Simulation summary

NiCo(PO4)2 (P21/m) by r2SCAN+U → mean Bader basin volume V_Bader of Ni 8.2 Å³, mean Bader basin volume V_Bader of Co 7.9 Å³, mean Bader basin volume V_Bader of P 2.8 Å³, mean Bader basin volume V_Bader of O 13.5 Å³
LaIr2Sn2 (I4/mmm) by r2SCAN → mean Bader basin volume V_Bader of La 22.0 Å³, mean Bader basin volume V_Bader of Ir 25.0 Å³, mean Bader basin volume V_Bader of Sn 19.3 Å³
AgInGa2 (P21/m) by r2SCAN → mean Bader basin volume V_Bader of Ag 20.6 Å³, mean Bader basin volume V_Bader of In 22.0 Å³, mean Bader basin volume V_Bader of Ga 19.4 Å³
NiZr2Se6 (C2/m) by r2SCAN+rVV10 → mean Bader basin volume V_Bader of Ni 13.8 Å³, mean Bader basin volume V_Bader of Zr 13.3 Å³, mean Bader basin volume V_Bader of Se 28.2 Å³
ordered CoGe0.5Si0.5 (P21) by r2SCAN → mean Bader basin volume V_Bader of Co 10.9 Å³, mean Bader basin volume V_Bader of Ge 12.2 Å³, mean Bader basin volume V_Bader of Si 11.0 Å³
La2O2(CO3) (Cmcm) by r2SCAN → mean Bader basin volume V_Bader of La 18.7 Å³, mean Bader basin volume V_Bader of C 3.6 Å³, mean Bader basin volume V_Bader of O 14.9 Å³
Ni2AuZn4 (I4/mmm) by r2SCAN → mean Bader basin volume V_Bader of Ni 13.7 Å³, mean Bader basin volume V_Bader of Au 19.9 Å³, mean Bader basin volume V_Bader of Zn 13.2 Å³
La2Mn2Cu15 (R-3m) by r2SCAN → mean Bader basin volume V_Bader of La 20.6 Å³, mean Bader basin volume V_Bader of Mn 12.5 Å³, mean Bader basin volume V_Bader of Cu 13.7 Å³
LaSbO (C2/m) by r2SCAN → mean Bader basin volume V_Bader of La 21.1 Å³, mean Bader basin volume V_Bader of Sb 35.4 Å³, mean Bader basin volume V_Bader of O 14.9 Å³
LaHTe (P-6m2) by r2SCAN → mean Bader basin volume V_Bader of La 21.6 Å³, mean Bader basin volume V_Bader of H 9.4 Å³, mean Bader basin volume V_Bader of Te 38.3 Å³
NaCuPaSe4 (P21/m) by r2SCAN → mean Bader basin volume V_Bader of Na 10.8 Å³, mean Bader basin volume V_Bader of Cu 13.8 Å³, mean Bader basin volume V_Bader of Pa 19.6 Å³, mean Bader basin volume V_Bader of Se 31.1 Å³
Ca3Mn3N5 (P-1) by r2SCAN → mean Bader basin volume V_Bader of Ca 12.7 Å³, mean Bader basin volume V_Bader of Mn 10.1 Å³, mean Bader basin volume V_Bader of N 15.7 Å³
CmI3 (R-3) by r2SCAN+rVV10 → average Bader volume of Cm 21.3 Å³, mean Bader basin volume V_Bader of I 50.8 Å³
Tm2Te5O13 (P-1) by r2SCAN+rVV10 → mean Bader basin volume V_Bader of Tm 12.0 Å³, mean Bader basin volume V_Bader of Te 17.4 Å³, mean Bader basin volume V_Bader of O 14.0 Å³
Fe2PdPt (Cmmm) by r2SCAN → mean Bader basin volume V_Bader of Fe 10.6 Å³, mean Bader basin volume V_Bader of Pd 15.9 Å³, mean Bader basin volume V_Bader of Pt 18.2 Å³
RhPd2PtGa2 (Pmc21) by r2SCAN → mean Bader basin volume V_Bader of Rh 15.5 Å³, mean Bader basin volume V_Bader of Pd 15.7 Å³, mean Bader basin volume V_Bader of Pt 18.1 Å³, mean Bader basin volume V_Bader of Ga 10.8 Å³
K2PbZr3O8 (R3m) by r2SCAN → mean Bader basin volume V_Bader of K 21.0 Å³, mean Bader basin volume V_Bader of Pb 31.2 Å³, mean Bader basin volume V_Bader of Zr 10.5 Å³, mean Bader basin volume V_Bader of O 16.5 Å³
K3Tl3CdF8 (R-3m) by r2SCAN → mean Bader basin volume V_Bader of K 19.4 Å³, mean Bader basin volume V_Bader of Tl 29.3 Å³, mean Bader basin volume V_Bader of Cd 14.4 Å³, mean Bader basin volume V_Bader of F 16.3 Å³
α-MgSO4 by r2SCAN → mean Bader basin volume V_Bader of Mg 4.8 Å³, mean Bader basin volume V_Bader of S 3.4 Å³, mean Bader basin volume V_Bader of O 14.5 Å³
Ca2Pt7AlP3 (I-4m2) by r2SCAN → mean Bader basin volume V_Bader of Ca 12.2 Å³, mean Bader basin volume V_Bader of Pt 20.3 Å³, mean Bader basin volume V_Bader of Al 5.8 Å³, mean Bader basin volume V_Bader of P 14.9 Å³
Pt12AuIn3 (P4/mmm) by r2SCAN → mean Bader basin volume V_Bader of Pt 17.0 Å³, mean Bader basin volume V_Bader of Au 15.8 Å³, mean Bader basin volume V_Bader of In 12.6 Å³
Yb5Fe4Al17Si6 (P4/mmm) by r2SCAN → mean Bader basin volume V_Bader of Yb 15.5 Å³, mean Bader basin volume V_Bader of Fe 20.4 Å³, mean Bader basin volume V_Bader of Al 13.7 Å³, mean Bader basin volume V_Bader of Si 19.7 Å³
usovite-type Ba2CaCuV2F14 by r2SCAN+U → mean Bader basin volume V_Bader of Ba 23.4 Å³, mean Bader basin volume V_Bader of Ca 11.3 Å³, mean Bader basin volume V_Bader of Cu 9.4 Å³, mean Bader basin volume V_Bader of V 7.7 Å³, mean Bader basin volume V_Bader of F 13.7 Å³
YHf5 (P-62m) by r2SCAN → mean Bader basin volume V_Bader of Y 17.1 Å³, mean Bader basin volume V_Bader of Hf 24.9 Å³
AgMnF6 (I4/mmm) by r2SCAN+U → mean Bader basin volume V_Bader of Ag 14.6 Å³, mean Bader basin volume V_Bader of Mn 6.3 Å³, mean Bader basin volume V_Bader of F 15.2 Å³
CsDyCdTe3 (Cmcm) by r2SCAN+rVV10 → mean Bader basin volume V_Bader of Cs 39.2 Å³, mean Bader basin volume V_Bader of Dy 18.0 Å³, mean Bader basin volume V_Bader of Cd 22.1 Å³, mean Bader basin volume V_Bader of Te 47.1 Å³
C3H10ClN3S (P-1) by r2SCAN+rVV10 → mean Bader basin volume V_Bader of C 8.9 Å³, mean Bader basin volume V_Bader of H 3.9 Å³, mean Bader basin volume V_Bader of N 15.3 Å³, mean Bader basin volume V_Bader of S 30.0 Å³, mean Bader basin volume V_Bader of Cl 32.6 Å³
Ca2Pd2P (Immm) by r2SCAN → mean Bader basin volume V_Bader of Ca 13.8 Å³, mean Bader basin volume V_Bader of Pd 23.8 Å³, mean Bader basin volume V_Bader of P 25.0 Å³
PbZnIn2O6 (R3) by r2SCAN → mean Bader basin volume V_Bader of Pb 14.1 Å³, mean Bader basin volume V_Bader of Zn 9.6 Å³, mean Bader basin volume V_Bader of In 12.0 Å³, mean Bader basin volume V_Bader of O 13.0 Å³
Sn6As5 (C2/m) by r2SCAN+rVV10 → mean Bader basin volume V_Bader of Sn 25.7 Å³, mean Bader basin volume V_Bader of As 25.8 Å³
La2ScNi3Ge4 (P-4m2) by r2SCAN → mean Bader basin volume V_Bader of La 21.3 Å³, mean Bader basin volume V_Bader of Sc 11.6 Å³, mean Bader basin volume V_Bader of Ni 16.1 Å³, mean Bader basin volume V_Bader of Ge 20.9 Å³
Y2Ru5ZnB2 (P4/mbm) by r2SCAN → mean Bader basin volume V_Bader of Y 12.8 Å³, mean Bader basin volume V_Bader of Ru 17.1 Å³, mean Bader basin volume V_Bader of Zn 13.0 Å³, mean Bader basin volume V_Bader of B 8.2 Å³